DFT results

FrUI₆ (C2) | r2SCAN+U | mean Bader basin volume V_Bader of Fr 48.4 Å^3 | mean Bader basin volume V_Bader of U 20.7 Å^3 | mean Bader basin volume V_Bader of I 55.5 Å^3